crystal  case  functional  remark  ΔE relative to the polar phase [meV per 8-atom cell]
an NbOI2-type monolayer of NbOCl2  at -2% strain along the halogen-bridged axis with the other axis held, in a form with the cell's two metals shifted opposite ways, on the polar form's lattice  r2SCAN+rVV10  not checked against measurements  11.10